DFT results

Within DFT (LDA), the point defect V(In)^0 (next to 1 Ga and 3 S) in InGaSSe (R3m, rhombohedral) (32 atoms/cell) (remark: doubtful) is found to have a net spin moment of the cell of 0.000 μB and a largest spin moment on one atom of 0.000 μB.

The point defect V(O)^0 (next to 3 Cr and 2 Mg) in magnesium chromium oxide (MgCr2O4) (Cmcm, orthorhombic) (42 atoms/cell) was studied in r2SCAN+rVV10 (remark: not the ground state), where its net spin moment of the cell equals 36 μB and its largest spin moment on one atom equals 2.564 μB.

Within rSCAN, the point defect V(H)^0 in scandium chromium hydride (Sc2CrH6) (Fm-3m, cubic) (36 atoms/cell) is found to have a net spin moment of the cell of 1 μB and a largest spin moment on one atom of 0.236 μB.

Within DFT-r2SCAN, Bi substituting for Ge (site 2 of 3) in CaGeO3 wollastonite (P-1) (1 in 6) is found to have a net spin moment of the cell of 1 μB and a largest spin moment on one atom of 0.428 μB.

Pt substituting for Zn in zinc-blende ZnS (F-43m) (1 in 16) was studied in DFT-HSE06, where its net spin moment of the cell equals 2 μB and its largest spin moment on one atom equals 1.015 μB.

The point defect Na(Y)^0 (site 2 of 2) in sodium yttrium oxide (NaYO2) (C2/c, monoclinic) (32 atoms/cell) was studied in DFT (LDA), where its net spin moment of the cell equals 2 μB and its largest spin moment on one atom equals 0.276 μB.

Within DFT-r2SCAN, Ir substituting for W in WO3 (P4/nmm) (1 in 8) (remark: doubtful: the moment doesn't fit the electron count, so bands are partly filled on this k-mesh) is found to have a net spin moment of the cell of 2.849 μB and a largest spin moment on one atom of 1.193 μB.

The point defect N(O) (4-fold site) in BaTiAs2O8 (P-3, trigonal) (1 out of 24) was studied in DFT-PBEsol, where its net spin moment of the cell equals 1 μB and its largest spin moment on one atom equals 0.588 μB.

The point defect Ir(Zr) in zircon (ZrSiO4) (1 out of 6) was studied in PBEsol+SOC (remark: doubtful: the moment doesn't fit the electron count, so bands are partly filled on this k-mesh), where its net spin moment of the cell equals 0.867 μB, its largest spin moment on one atom equals 0.556 μB and its largest orbital moment on one atom, in size equals 0.338 μB.

Within MS0, Mo substituting for Fe in LiLa2FeO6 (R-3) (1 in 4) (remark: not the ground state) is found to have a net spin moment of the cell of 8 μB and a largest spin moment on one atom of 2.320 μB.

The point defect H(i)^0 in K2HN3C3O3 (Cmcm, orthorhombic) (24 atoms/cell) was studied in DFT-r2SCAN, where its net spin moment of the cell equals 1 μB and its largest spin moment on one atom equals 0.319 μB.

The point defect V(K)^0 in potassium lanthanum oxide (KLaO2) (P63/mmc, hexagonal) (32 atoms/cell) was studied in SCAN+rVV10, where its net spin moment of the cell equals 1 μB and its largest spin moment on one atom equals 0.072 μB.

A neutral As vacancy (next to 3 Al and 1 Ga) in Ga3Al2P2As3 (Cm) (30-atom cell) was studied in DFT-PBEsol (remark: doubtful), where its net spin moment of the cell equals 0.087 μB and its largest spin moment on one atom equals 0.009 μB.

The point defect Re(Sb) (next to 6 Se) in Sb2Se2Te (R3m, rhombohedral) (1 out of 14) was studied in DFT-r2SCAN, where its net spin moment of the cell equals 2 μB and its largest spin moment on one atom equals 1.283 μB.

Within AM05, the point defect N(O) (site 11 of 14) in La2Si2O7 (P1, triclinic) (1 out of 28) is found to have a net spin moment of the cell of 1 μB and a largest spin moment on one atom of 0.812 μB.

The point defect V(F)^0 in BSF (P21/m, monoclinic) (24 atoms/cell) was studied in rVV10, where its net spin moment of the cell equals 1 μB and its largest spin moment on one atom equals 0.389 μB.